Calculated properties

crystal & symmetry & method & result \\
\hline
Y$_{2}$FePdC & P4/mmm & r²SCAN & ε″ (interband, 3 eV) 10; ε″ (interband, 5 eV) 6.3 \\
Y6Se5S & C2/m & r²SCAN & ε′(633 nm) -6.6; absorptive part ε$_{2}$ of the complex permittivity for 633 nm light 5.3 \\
La$_{2}$PdCu$_{3}$Ge$_{4}$ & P$\bar{4}$m2 & r²SCAN & ε′(633 nm) 0.53; absorptive part ε$_{2}$ of the complex permittivity for 633 nm light 17 \\
PtC$_{10}$N$_{2}$H$_{8}$Cl$_{4}$ & P$\bar{1}$ & r²SCAN+rVV10 & B/G ratio 2.26; v$_{l}$ 2.92 km s⁻¹; S-wave velocity V$_{S}$ 1.54 km s⁻¹; average sound velocity 1.72 km s⁻¹; Debye temperature T$_{D}$ 222 K; minimum lattice thermal conductivity 0.63 W m⁻¹ K⁻¹ \\